First-principles data

Q: What does LDA give for wurtzite AlN with B on 16.7% of the cation sites (stress-free, one quasi-random Al40B8N48 cell, uniform polarization reversal through the layered hexagonal structure)?
A: The spontaneous polarization (half the charge switched along c) is 144.5 μC/cm².

Task: estimate the LDA result for the noncentrosymmetric orthorhombic Pca2₁ polymorph of ZrO2 ((111) film, +3% biaxial strain, homogeneous switching with exchange of the polar and spacer layers) (remark: not checked against measurements).
Answer: spontaneous polarization (half the charge switched along c) 47.1 μC/cm²

Q: What does r2SCAN give for the noncentrosymmetric orthorhombic Pca2₁ polymorph of Hf0.5Zr0.5O2 (fully relaxed at zero stress, one Hf16Zr16O64 special quasirandom structure, uniform switching path that exchanges the polar and spacer layers) (remark: not checked against measurements)?
A: The spontaneous polarization (half the charge switched along c) is 52.0 μC/cm².

Q: What does r2SCAN+rVV10 give for wurtzite-structure Al0.83Sc0.17N with 33.3% of its cation sites occupied by Ga (0 GPa, one Al24Ga16Sc8N48 quasirandom supercell, spatially uniform +P to −P switching through P6_3/mmc)?
A: The spontaneous polarization (half the charge switched along c) is 125.8 μC/cm², the mean travel of the anions relative to the cations is 1.187 Å and the effective charge of an anion over its travel is -2.98 e.

Q: What does r2SCAN give for wurtzite-structure GaN with 33.3% of its cation sites occupied by Sc (-1% biaxially strained (0001) film, disorder represented by a single Ga32Sc16N48 SQS, concerted polarization flip through the flat-layered hexagonal structure)?
A: The spontaneous polarization (half the charge switched along c) is 121.6 μC/cm².

Q: What does LDA give for wurtzite AlN with Sc on 33.3% of the cation sites ((0001) film at -2% biaxial strain, one quasi-random Al32Sc16N48 cell, uniform polarization reversal through the layered hexagonal structure)?
A: The spontaneous polarization (half the charge switched along c) is 123.2 μC/cm².

Q: What does r2SCAN give for wurtzite-structure AlN with 4.17% of its cation sites occupied by B (+3% biaxially strained (0001) film, disorder represented by a single Al46B2N48 SQS, concerted polarization flip through the flat-layered hexagonal structure)?
A: The spontaneous polarization (half the charge switched along c) is 123.3 μC/cm².

Q: What does r2SCAN+rVV10 give for wurtzite-structure ZnO with 50% of its cation sites occupied by Mg (0% biaxially strained (0001) film, disorder represented by a single Zn24Mg24O48 SQS, concerted polarization flip through the flat-layered hexagonal structure)?
A: The spontaneous polarization (half the charge switched along c) is 80.6 μC/cm², the mean travel of the anions relative to the cations is 1.177 Å and the effective charge of an anion over its travel is -2.00 e.

Task: estimate the LDA result for wurtzite GaN in which Zn replaces 12.5% of the cations and 4.17% of the N sites are left vacant for charge compensation (0 GPa, one Ga42Zn6N46 quasirandom supercell, spatially uniform +P to −P switching through P6_3/mmc).
Answer: spontaneous polarization (half the charge switched along c) 127.6 μC/cm²

Task: estimate the LDA result for wurtzite-structure GaN with 16.7% of its cation sites occupied by Y (-3% biaxially strained (0001) film, disorder represented by a single Ga40Y8N48 SQS, concerted polarization flip through the flat-layered hexagonal structure).
Answer: spontaneous polarization (half the charge switched along c) 137.7 μC/cm²

Q: What does r2SCAN give for wurtzite-structure AlN with 41.7% of its cation sites occupied by Sc (+2% biaxially strained (0001) film, disorder represented by a single Al28Sc20N48 SQS, concerted polarization flip through the flat-layered hexagonal structure)?
A: The spontaneous polarization (half the charge switched along c) is 86.2 μC/cm².

Task: estimate the r2SCAN+rVV10 result for wurtzite-structure GaN with 8.33% of its cation sites occupied by Y (0% biaxially strained (0001) film, disorder represented by a single Ga44Y4N48 SQS, concerted polarization flip through the flat-layered hexagonal structure).
Answer: spontaneous polarization (half the charge switched along c) 127.2 μC/cm², mean travel of the anions relative to the cations 1.256 Å and effective charge of an anion over its travel -2.98 e